First-principles data

crystal	space group	case	functional	remark	result
HfZr$_2$MoN$_4$	P3m1	-	DFT-PBEsol	-	volume 11.2 Å3/atom
Ruddlesden-Popper Ba$_2$ZrO$_4$	-	under an applied pressure of 9 GPa	SOGGA	-	static dielectric constant ε$_0$ 33.0
ZnPb$_3$S$_2$Se$_2$	Pmm2	-	DFT-r2SCAN	doubtful	directionally averaged hole effective mass (harmonic mean) 0.248 mₑ
PtAlSi	P4/nmm	-	HSE03+SOC	-	theoretical E$_{gap}$ 0.00 eV